Simulation summary

With DFT (PBEsol), we obtain for LiYSTe (P3m1) a Debye temperature Θ$_{D}$ from the average sound velocity of 217.0 K.
Calculations on ZnSe (Fm$\bar{3}$m) (+3% equibiaxial strain in (001), other strain components zero) with DFT (PBEsol) yield a lowest zone-centre optic mode frequency (negative when imaginary) of -50.65 cm^-1.
With PET-MAD-S 1.6 (machine-learned potential), we obtain for CsCl-type RuAl (+1.5% [001]/[110] shear strain) (remark: without LO-TO splitting) a highest Γ-point phonon frequency of 332 cm^-1.
With DFT-LDA, we obtain for RuIrCu (P4/nmm) an E$_{form}$ of 0.1 eV/atom.
With DFT (PBEsol), we obtain for Ta5NbIr2Ni4 (I4/mmm) a mean density of states in a window of roughly ±0.4 eV centred on E$_{F}$ of 0.901 states/eV per atom, a Hill shear modulus of 76.75 GPa, a VRH-averaged elastic modulus E of 208.3 GPa, a highest Γ-point phonon frequency of the simulation cell of 229.3 cm^-1, a Nb$_{3}$IrNi$_{2}$–Ta$_{3}$IrNi$_{2}$ mixing energy (P4/mmm endmembers as reference) of -2.182 meV per atom and a ν$_{H}$ of 0.357.
With r2SCAN meta-GGA, we obtain for In$_{3}$Al$_{2}$N$_{2}$P$_{3}$ (R3m) an E$_{form}$ of -0.4 eV/atom.
Calculations on Hf$_{2}$ZnGa$_{3}$ (R$\bar{3}$m) with DFT (PBEsol) yield an E$_{form}$ of -0.4 eV/atom.
With HSE06 hybrid DFT, we obtain for TiMo$_{2}$NbC$_{2}$ (Pm) an atomic volume of 13 A^3/atom.
With r2SCAN meta-GGA, we obtain for In6NP4As (R3) (+2% biaxial strain in the (0001) plane, other dimensions held) (remark: without LO-TO splitting) a highest Γ-point phonon frequency of 429 cm^-1.
With DFT (PBEsol), we obtain for ordered Ba$_{0.5}$Sr$_{0.5}$Te (P4/mmm) (uniaxial strain ε = -2% along [001]) a ΔE vs. the undeformed cell of 4.406 meV per atom and a uniaxial stress σ (positive in tension) of -1.830 GPa.
With DFT (PBEsol), we obtain for CaRu$_{2}$Al$_{3}$ (P4/mmm) a mean density of states in a window of roughly ±0.2 eV centred on E$_{F}$ of 0.588 states/eV per atom, a Hill shear modulus of 72.72 GPa, a VRH-averaged elastic modulus E of 179.2 GPa, a C11 of 221.6 GPa, a C12 of 69.17 GPa and a C13 of 73.09 GPa.
Calculations on ordered BeSi$_{0.5}$Ge$_{0.5}$P$_{1.5}$Sb$_{0.5}$ (P1) with r2SCANh yield an atomic volume of 19 A^3/atom.
With SevenNet-l3i5 (machine-learned potential), we obtain for Mo$_{2}$WRu$_{3}$Ni$_{6}$ (C2/m) an aggregate shear-wave velocity V$_{S}$ of 2.533 km s⁻¹ and a Debye temperature Θ$_{D}$ from the average sound velocity of 363.1 K.
Calculations on K$_{2}$HSI (P2$_{1}$/m) with DFT (PBEsol) yield a harmonic average of the effective mass of holes over crystal directions of 1.251 mₑ, a Hill shear modulus of 5.58 GPa, a VRH-averaged elastic modulus E of 14.68 GPa, a ν$_{H}$ of 0.316 and a v$_{L}$ (polycrystal) of 2.824 km s⁻¹.
With SevenNet-0+D3(BJ) (machine-learned potential), we obtain for ordered Al$_{0.75}$Ga$_{0.25}$P$_{0.25}$As$_{0.5}$Sb$_{0.25}$ (P1) a bulk modulus of 72 GPa.
With DFT (PBEsol), we obtain for Ti$_{2}$Ru$_{3}$Ni (R$\bar{3}$m) a calculated electronic band gap of 0.0 eV.
Calculations on inverse Heusler Fe$_{2}$CoSi ((001) plane strained biaxially by +1.5%) with HISS (remark: doubtful: the run may have ended in a false, metastable or unconverged electronic or spin state; without LO-TO splitting) yield a highest Γ-point phonon frequency of 322 cm^-1.
Calculations on GeSi$_{8}$C (R3m) (at 8 gigapascals) with DFT (PBEsol) yield an atomic volume of 17 A^3/atom.
Calculations on V$_{2}$MoS$_{5}$Te (P3m1) with HISS yield a largest atomic spin magnetic moment of 1.400 Bohr magnetons.
Calculations on Cu$_{2}$ZnSnSeTe$_{3}$ (Cm) ((001) plane strained biaxially by +1%) with PET-OMat-S (machine-learned potential) (remark: without LO-TO splitting) yield a highest Γ-point phonon frequency of 190 cm^-1.
Calculations on TiCu5 (F-43m) with WC (remark: doubtful: it includes the strain energy of another functional's geometry) yield an E$_{form}$ of 0.0 eV/atom.
Calculations on RbTlS (P3m1) with DFT-LDA yield an atomic volume of 31 A^3/atom.
With r2SCAN+D3(BJ), we obtain for MgCl$_{2}$ (P6$_{3}$mc) (remark: doubtful: two programs disagree under rev-vdW-DF2) a c-axis lattice thermal conductivity at 300 K of 1.061 W/m·K.
Calculations on InGeGaTe3 (I4mm) with SCAN+rVV10 (remark: doubtful: the average over energy may be far from the value at the Fermi level itself, and can even change the other way) yield a mean density of states in a window of roughly ±0.2 eV centred on E$_{F}$ of 0.330 states/eV per atom.